With ωB97X-D3(BJ), we obtain for the transition state of the gas-phase ligand exchange TiCpCl3 + Al(CH3)3 → Ti(CH3)Cl3 + Al(CH3)2Cp (singlet path, step 2 of 2) a Ti–C distance (bond broken in the reaction) of 3.81 Å, a Mayer bond order of the Ti–C bond broken in the reaction of 0.02, an Al–C distance (bond broken in the reaction) of 2.54 Å, a Mayer bond order of the Al–C bond broken in the reaction of 0.28, a Ti–C distance (bond formed in the reaction) of 2.03 Å and a Mayer bond order of the Ti–C bond formed in the reaction of 1.09.